Calculations on TeIBr [P21/c] with optB86b-vdW yield a magnetic moment of 0.0 μB/atom.
Calculations on SnSb4 (tin antimonide) [R-3m] with rev-vdW-DF2 yield a magnetic moment of 0.0 μB/atom.
Calculations on LiGeS [R-3m] with HSE yield a magnetic moment of 0.0 μB/atom.
Calculations on CsGaS2-mC16 with r²SCAN+rVV10 yield a magnetic moment of 0.0 μB/atom.